Simulation summary

Crystal; Case; Theory; Remark; ⟨ICOHP⟩ of Br–Si bonds, added Br bound to 1 Si [eV]; Average Br–Si ICOBI of added Br atoms coordinated to 1 Si
initially clean Si(111)-(2×2) adatom–rest-atom surface after adsorption of 11.7 Br atoms per nm²; surface area of 1.53 nm² per cell; r²SCAN+rVV10; "a rebuilt layer, which a real surface needn't reach; from a provisional projection; this coverage is unstable against its neighbours, or a lower structure was missed"; -6.23; 0.91